Simulation summary

A P dopant on an As site (next to 2 As and 8 V) in monoclinic V5As3 (space group C2/c) (1 out of 12) was studied in LDA, where its density of states within about 0.4 eV of the Fermi level equals 0.796 states/eV per atom.
A two-dimensional structure of monoclinic MoTiSe4 (space group C2/m) (1 monolayer) was studied in rVV10, where its formation energy equals -0.62 eV/atom.
A neutral Zn vacancy (site 1 of 2) in Mg3Zn3S5Se (space group Cm) (36-atom cell, from the pure elements) was studied in HSE06, where its formation energy equals 4.76 eV.
Within PBEsol+D3(BJ), Al2PAs (space group R-3m) is found to have a density of states within about 0.4 eV of the Fermi level of 0.333 states/eV per atom.